Calculated properties

When zinc germanium dinitride (I$\bar{4}$2d) is calculated with G0W0@r²SCAN (with r²SCAN's spin-orbit coupling added), the calculated E$_g$^dir (G0W0+SOC) is 3.21 eV and the calculated energy difference between the lowest direct and fundamental quasiparticle gaps (G₀W₀ including spin–orbit coupling) is 0.00 eV.
We ran G0W0@r²SCAN (with r²SCAN's spin-orbit coupling added) on Na$_2$BiSbSe$_4$ (Cm) and found that its calculated E$_g$^dir (G0W0+SOC) is 1.37 eV and its calculated energy difference between the lowest direct and fundamental quasiparticle gaps (G₀W₀ including spin–orbit coupling) is 0.25 eV.
When hafnium trisulphide (P2$_1$/m) is calculated with G0W0@r²SCAN (with r²SCAN's spin-orbit coupling added), the calculated E$_g$^dir (G0W0+SOC) is 2.38 eV and the calculated energy difference between the lowest direct and fundamental quasiparticle gaps (G₀W₀ including spin–orbit coupling) is 0.03 eV.
When TlAlTe$_2$ (I4/mcm) is calculated with G0W0@r²SCAN (with r²SCAN's spin-orbit coupling added), the calculated E$_g$^dir (G0W0+SOC) is 1.22 eV and the calculated energy difference between the lowest direct and fundamental quasiparticle gaps (G₀W₀ including spin–orbit coupling) is 0.00 eV.
We ran G0W0@r²SCAN (with r²SCAN's spin-orbit coupling added) on indium(III) arsenide (P4$_2$/mnm) and found that its calculated E$_g$^dir (G0W0+SOC) is 0.37 eV and its calculated energy difference between the lowest direct and fundamental quasiparticle gaps (G₀W₀ including spin–orbit coupling) is 0.00 eV.
We ran G0W0@r²SCAN (with r²SCAN's spin-orbit coupling added) on α-germanium monotelluride and found that its calculated E$_g$^dir (G0W0+SOC) is 0.92 eV and its calculated energy difference between the lowest direct and fundamental quasiparticle gaps (G₀W₀ including spin–orbit coupling) is 0.29 eV.
When Cd3ZnS4 (P63mc) is calculated with G0W0@r²SCAN (with r²SCAN's spin-orbit coupling added), the calculated E$_g$^dir (G0W0+SOC) is 2.65 eV and the calculated energy difference between the lowest direct and fundamental quasiparticle gaps (G₀W₀ including spin–orbit coupling) is 0.00 eV.
We ran G0W0@r²SCAN (with r²SCAN's spin-orbit coupling added) on GaAlO$_3$ (R3c) and found that its calculated E$_g$^dir (G0W0+SOC) is 6.98 eV and its calculated energy difference between the lowest direct and fundamental quasiparticle gaps (G₀W₀ including spin–orbit coupling) is 0.09 eV.
We ran G0W0@r²SCAN (with r²SCAN's spin-orbit coupling added) on ZnAl2S4 (Fd-3m) and found that its calculated E$_g$^dir (G0W0+SOC) is 4.01 eV and its calculated energy difference between the lowest direct and fundamental quasiparticle gaps (G₀W₀ including spin–orbit coupling) is 0.00 eV.
We ran G0W0@r²SCAN (with r²SCAN's spin-orbit coupling added) on ZnGa$_2$GeN$_4$ (Cmc2$_1$) and found that its calculated E$_g$^dir (G0W0+SOC) is 3.11 eV and its calculated energy difference between the lowest direct and fundamental quasiparticle gaps (G₀W₀ including spin–orbit coupling) is 0.00 eV.
When Th3P4-type trizirconium tetranitride is calculated with G0W0@r²SCAN (with r²SCAN's spin-orbit coupling added), the calculated E$_g$^dir (G0W0+SOC) is 1.45 eV and the calculated energy difference between the lowest direct and fundamental quasiparticle gaps (G₀W₀ including spin–orbit coupling) is 0.00 eV.
We ran G0W0@r²SCAN (with r²SCAN's spin-orbit coupling added) on CaMg$_2$Bi$_2$ (P$\bar{3}$m1) and found that its calculated E$_g$^dir (G0W0+SOC) is 0.94 eV and its calculated energy difference between the lowest direct and fundamental quasiparticle gaps (G₀W₀ including spin–orbit coupling) is 0.00 eV.